r2SCAN+rVV10 predicts that orthorhombic CoO₂H [Pbcn] has a mean sound velocity (Debye average) of 5.99 km s⁻¹, a fastest elastic wave speed in any crystal direction of 9.59 km s⁻¹, a min. single-crystal sound speed (all directions) of 4.95 km s⁻¹, a Zac (polycrystalline) of 52.8 MRayl and a Cahill minimum thermal conductivity κ_min at room temperature of 1.91 W/m-K.